Computed values

compound	space group	case	functional	remark	result
dissociation of adsorbed TiF₃ into adsorbed TiF₂ and F on the N/Ti-terminated TiN(100) surface	-	-	rev-vdW-DF2	this method puts whole depositions too far uphill	ΔE of reaction with adsorbates at infinite separation 0.53 eV
non-crystalline In–Ga–Zn oxide with [In]:[Ga]:[Zn] = 1:3:6	-	Zn atom (bonded to 4 O; 3.37 Å from the defect) at an O vacancy (charge +2; the missing O was bonded to 1 In and 3 Zn; nearest metals Zn at 2.2 Å, In at 2.4 Å, Zn at 2.8 Å, Ga at 3.0 Å and Zn at 3.0 Å)	HSE06 on r2SCAN geometries	such values missed their lab check; a learned potential made the glass	⁶⁷Zn NQCC (C_Q) -15.6 MHz
a free-standing (100) film of 6 cation layers cut from polar orthorhombic (Pca21) HfO2	-	polar axis c, 2×1 cell, bare	HSE06 on r2SCAN+rVV10 geometries	not checked against measurements	γ_surf (mean of both faces) 1.5 J/m2; total energy relative to the bulk m-phase (P21/c) 473.0 meV per cation; parent-crystal ΔE vs. bulk monoclinic (P21/c) 72.4 meV per cation; abs. face-to-face vacuum-level offset 0.00 eV
low-density amorphous InGaZnO₄ (4.75 g/cm³)	-	Zn atom (bonded to 4 O; 3.69 Å from the defect) at an O vacancy holding two H (charge +2; as one H on metal and a hydroxyl; the missing O was bonded to 1 In and 3 Zn; nearest metals Zn at 1.9 Å, In at 1.9 Å, Zn at 2.0 Å, Zn at 3.1 Å and Zn at 3.2 Å)	LAK on r2SCAN geometries	such values missed their lab check; a learned potential made the glass	⁶⁷Zn NQCC (C_Q) 39.1 MHz
As_N at the 180° (101̄0) domain wall in wurtzite AlN	-	zigzag IDB*, defect charge 0 e, 1 defect/185 Å² of domain wall	PBEsol on r2SCAN+rVV10 geometries	not checked against measurements	absolute difference in defect energy between the two domains 0.000 eV
clean Ru(0001) surface after uptake of 1.3 Br atoms/nm²	-	removal of one surface atom as Ru(g), 0.76 nm^2 surface supercell	r2SCAN+rVV10	not checked against measurements; an upper bound	lowest removal energy found among the sites, with any ligands supplied by the surface 8.36 eV
H-transfer step from adsorbed CH₃CH₂CH₃ to the Mo(111) surface, CH₃CH₂CH₃* → CH₃CH₂CH₂* + H*	-	-	harmonic transition-state theory on rev-vdW-DF2	this method missed its lab check on barriers	200 °C forward rate constant, log10(k/s⁻¹) 7.9; 300 °C forward rate constant, log10(k/s⁻¹) 8.7; 400 °C forward rate constant, log10(k/s⁻¹) 9.2; log10 of the reverse rate constant in s⁻¹ at 300 °C, per site at unit coverages 4.9; log10 of the probability of reaction per surface impingement from the gas at 300 °C -3.4
hydroxylated wurtzite ZnO(0001) (5.6 bridging OH/nm²)	-	surface O atom (bonded to H and 2 Zn; donating an H bond to O; 0.1 Å above the adsorbate-free surface's top heavy atom) beside the adsorbed product of the step O-H* + Hf(NMe2)4 → O-Hf(NMe2)3* + HNMe2, adsorbed at a surface density of 0.92 × 10¹⁴ per cm²	r2SCAN+rVV10	the slab has an unscreened polarization field; the product may have lower forms	O–H bond length 0.98 Å; smallest bonded O–Zn distance 2.03 Å; largest bond length d(O–Zn) 2.05 Å; donated H-bond length (H···O) 1.97 Å
c-silicon	-	Hᵢ–Ge_Si complex, charge 0, spin 1/2, about C3v symmetry, nucleus: Si with 4 Si at 2.34 to 2.36 Å, 8.15 Å from the atom with the most spin, mean of 3 alike	PBEsol on HSE06 geometries	this charge is never the stable one; probably depends on the cell's size	∫(ρ↑ − ρ↓) dV over the atom's Voronoi cell 0.010 electrons
pentatungsten trisilicide (W₅Si₃)	I4/mcm	disorder due to antisite defects, chemical long-range order 0.76 on a scale from 0 for random to 1 for ordered	DFT-PBEsol	-	N(E_F) 0.54 states/(eV atom); ΔE per atom with respect to the ideal crystal 0.139 eV/atom
homogeneous gas reaction in which RhCl(CO)₂ and SiH(CH₃)₃ swap ligands to yield RhH(CO)₂ and SiCl(CH₃)₃	-	-	ωB97M-V//ωB97X-D3(BJ)	not checked against measurements	molar reaction enthalpy Δ_rH at T = 298 K -35.4 kJ mol⁻¹; Gibbs free energy of the products relative to the reactants at 100 °C and 1 bar -38.3 kJ mol⁻¹; Gibbs free energy of the products relative to the reactants at 200 °C and 1 bar -39.3 kJ mol⁻¹; Gibbs free energy of the products relative to the reactants at 300 °C and 1 bar -40.5 kJ mol⁻¹; Gibbs free energy of the products relative to the reactants at 400 °C and 1 bar -41.7 kJ mol⁻¹
sphalerite zinc telluride	-	Al_Zn center	r2SCAN+rVV10 with HSE06 band edges	a charge may not be stable; a further charge may be stable; this method missed its lab check	max. stable charge state q 1 e; lowest thermodynamically stable charge state -1 e
Si(001)–Si₄O₅N₂ interface	-	Si atom (bonded to 1 O at 1.67 Å, 1 N at 1.78 Å and 2 Si at 2.37 to 2.40 Å; 0.7 Å into the Si from the interface) in a stack	r2SCAN ΔSCF on HSE06 geometries	atoms' shifts narrowly missed their lab check; one small model of the interface; the frozen core made Si's shifts 12% too large in test molecules	ΔBE(Si 2p) vs. the mean in the Si interior 1.89 eV
the gas-phase dissociative electron attachment e⁻ + NEtMe2 → NMe2 + C2H5⁻	-	parent molecule: ethyldimethylamine	r2SCAN-D4//ωB97X-D3(BJ)	not checked against measurements	thermodynamic threshold energy at 0 K 3.29 eV
gaseous SnH3F⁻	-	doublet, anion of: fluorotrihydridotin	ωB97X-D3(BJ)	-	Hirshfeld charge q(Sn) -0.03 e; lowest H Hirshfeld atomic charge -0.20 e; maximum H partial atomic charge (Hirshfeld) -0.16 e; Hirshfeld charge q(F) -0.46 e; spin population (Hirshfeld) of the tin atom 0.66; lowest Hirshfeld spin population among the hydrogen atoms 0.02
gas-phase dissociative electron attachment e⁻ + Si(OH)(OEt) → Si(OH) + OEt⁻	-	-	B2GP-PLYP-D3(BJ)//ωB97X-D3(BJ)	not checked against measurements	thermodynamic threshold energy at 0 K 3.19 eV
product complex for the gas-phase silylation reaction MoCl₄ + Si₂H₆ → Mo(SiH₃)Cl₃ + SiH₃Cl	-	2S+1 = 3	PW6B95-D3(BJ)//ωB97X-D3(BJ)	not checked against measurements	ΔH_298 with respect to the isolated reactants -15.7 kJ mol⁻¹
Cl on O's site in amorphous In-Zn oxide (In:Zn = 1:5)	-	at an O site originally bonded to Zn at 1.96 Å, Zn at 1.99 Å, Zn at 2.01 Å, Zn at 2.09 Å	HSE06 (relaxed in HSE06)	a learned potential made the glass; not checked against measurements; one site in one model; the ion has left its site, so it's more like an interstitial near a neutral vacancy; includes a lasting rearrangement of the glass	(+/-) transition level below the conduction band -1.01 eV
α-cristobalite SiO2(101) with 4.9 single silanols per nm²	-	C atom (in a molecule with no bond to the surface; bonded to H and 2 N; C-N 1.33 Å) of intact adsorbed 1,2,4-triazole, coverage 0.61 per nm²	HSE06 ΔSCF on r2SCAN+rVV10 geometries	its lab check passed, but had no case like this	BE(C 1s) relative to E_vac of the surface prior to adsorption (single-line experimental calibration) 293.08 eV
dissociative attachment process e + HfH₂Cl → Cl + HfH₂⁻ in the gas phase	-	-	PBE0-D3(BJ)//ωB97X-D3(BJ)	not checked against measurements	thermodynamic threshold energy at 0 K 4.86 eV
bare Ir(111)	-	C atom (bonded to 2 F and C, and to Ir of the surface; one of 2 alike) of intact adsorbed hexafluorobutadiene, coverage 0.98 per nm²	r2SCAN ΔSCF on r2SCAN+rVV10 geometries	its lab check passed, but had no case like this	C 1s core-level binding energy (CLBE, Fermi-level reference, aligned to one measured peak) 287.18 eV
Al3Ti	I4/mmm	free-standing 0.46 nm thick (112) film, D022 structure, 2 atomic layers	DFT-r2SCAN	magnetic here, unlike the bulk, perhaps spuriously; functionals differ widely on its moments	maximum atomic magnetic moment 0.56 μ_B; algebraically smallest magnetic moment on any atom (largest moment defined as positive) -0.56 μ_B; signed sum of atomic magnetic moments in the 8-atom cell 0.00 μ_B
the reaction CH2C* → CHC* + H* on Al-terminated θ-CuAl2(001)	-	-	harmonic transition-state theory on r2SCAN+rVV10//rev-vdW-DF2	the same calculation in rev-vdW-DF2 missed its lab check on barriers; the surface itself rearranges	log10 of the reverse rate constant in s⁻¹ at 300 °C, per site at unit coverages 8.4
the (22-45)[1-100] symmetric tilt grain boundary in hcp Zr	-	-	LAK + Landauer transport	the same calculation in r2SCAN missed its lab check; may depend on the cell's size	specific resistance 3.74 fΩ m²; R̄ 65.4 %; ballistic Landauer conductance per unit area 0.1748 ×10¹⁵ S/m²